H trapped at a vacancy in Ti in P6_3/mmc, #194 (H in 5-fold Ti coordination) was studied in RPBE on rescaled r2SCAN geometries, where its ZPE-uncorrected E_bind(H_i–vacancy) with attraction taken as positive equals 0.25 eV and its vacancy trap binding energy for the hydrogen interstitial (attraction positive, r2SCAN ZPVE included) equals 0.23 eV. H trapped at a vacancy of Al in Al3Nb in I4/mmm, #139 (most stable Al vacancy site, H with 2 Nb and 2 Al neighbors) was studied in RPBE on rescaled r2SCAN geometries (remark: not checked against measurements; it has a very soft mode at the vacancy, so its vibrations are rough), where its vacancy trap binding energy for the hydrogen interstitial (attraction positive, r2SCAN ZPVE included) equals 0.84 eV. Within r2SCAN+rVV10 on rescaled r2SCAN geometries, H trapped at a vacancy of Au in Al2Au in Fm-3m, #225 (H in 4-fold Al coordination) (remark: not checked against measurements) is found to have a ZPE-uncorrected E_bind(H_i–vacancy) with attraction taken as positive of 0.93 eV and a vacancy trap binding energy for the hydrogen interstitial (attraction positive, r2SCAN ZPVE included) of 1.02 eV. Within r2SCAN+rVV10 on rescaled r2SCAN geometries, H trapped at a vacancy of N in NTa in P-6m2, #187 (H with 6 Ta and 2 N neighbors) (remark: not checked against measurements) is found to have a ZPE-uncorrected E_bind(H_i–vacancy) with attraction taken as positive of 0.48 eV and a vacancy trap binding energy for the hydrogen interstitial (attraction positive, r2SCAN ZPVE included) of 0.68 eV. Within r2SCAN, H trapped at a vacancy of N in NTa2 in P-31m, #162 (lowest-energy N site, H coordinated to 6 Ta) (remark: not checked against measurements) is found to have a ZPE-uncorrected E_bind(H_i–vacancy) with attraction taken as positive of 0.67 eV and an E_b of interstitial H to the vacancy (with ZPE, E_b > 0 for attraction) of 0.67 eV. H trapped at a vacancy of V in NV2 in P-31m, #162 (H with 5 V and 2 N neighbors) was studied in r2SCAN+rVV10 on rescaled r2SCAN geometries (remark: not checked against measurements), where its ZPE-uncorrected E_bind(H_i–vacancy) with attraction taken as positive equals 0.19 eV and its vacancy trap binding energy for the hydrogen interstitial (attraction positive, r2SCAN ZPVE included) equals 0.18 eV. H trapped at a vacancy of Al in AlSc in Pm-3m, #221 (H with 1 Al and 4 Sc neighbors) was studied in RPBE on rescaled r2SCAN geometries (remark: not checked against measurements), where its ZPE-uncorrected E_bind(H_i–vacancy) with attraction taken as positive equals 0.59 eV and its vacancy trap binding energy for the hydrogen interstitial (attraction positive, r2SCAN ZPVE included) equals 0.58 eV. H trapped at a vacancy of Si in IrSi in Pnma, #62 (H in 2-fold Ir coordination) was studied in RPBE on rescaled r2SCAN geometries (remark: not checked against measurements), where its ZPE-uncorrected E_bind(H_i–vacancy) with attraction taken as positive equals 1.06 eV and its vacancy trap binding energy for the hydrogen interstitial (attraction positive, r2SCAN ZPVE included) equals 1.01 eV.